First-principles data

With r2SCAN meta-GGA, we obtain for Si_Al–B_Al in AlN (aluminum nitride) (charge +1, C1 symmetry, local vibrational mode: the highest of 4) (remark: may lie within the host's longitudinal optical band) an angle of the mode eigenvector to the crystallographic c axis at the defect's boron atom of 70 degrees.
Calculations on Al on Zn's site next to Li on Zn's site in wurtzite ZnO (space group P63mc) (charge 0, Cs symmetry, local vibrational mode: the 9th highest of 10, in a phonon gap) with r2SCAN meta-GGA yield an angle of the mode eigenvector to the crystallographic c axis at the defect's aluminum atom of 88 degrees.